First-principles data

Crystal	Symmetry	System	Functional	Calculated max. energy gap near E_F [eV]	Calculated E_LUMO − E_HOMO [eV]
In2Ga3AlAs6	P1	-	HSE06+D3(BJ)	1.093	1.093
NaH	Fm-3m	Sn substituting for Na, 1 in 16	DFT-PBEsol	1.750	0.000